{"formula": "MoW2O9", "sg": "Cmmm", "case": "+3.6% biaxial strain in the (001) plane, other dimensions held", "xc": "PBE", "computed E_g (direct) [eV]": 0.749}
{"formula": "NbFeO4", "sg": "Cmmm", "case": "spins alternating (001) planes", "xc": "LAK", "remark": "doubtful: it includes the strain energy of another functional's geometry", "energy difference E − E(FM start) [meV per Fe atom]": -11.15}
{"formula": "AlCuLa2", "sg": "P4/mmm", "xc": "vdW-DF-cx", "volume per atom [Å³ per atom]": 24.8}
{"formula": "SnGe2O6", "sg": "C222", "xc": "RPBE", "computed electronic band gap [eV]": 2.35}